Computed values

## tetragonal ordered PbZr₀.₅Ti₀.₅O₃ in P4/mmm
PBEsol results
ΔEf: -2.43 eV atom⁻¹

## trigonal Ge₃C in P3m1
r²SCAN+SOC results
remark: doubtful: it includes the strain energy of another functional's geometry
ΔEf: 0.58 eV atom⁻¹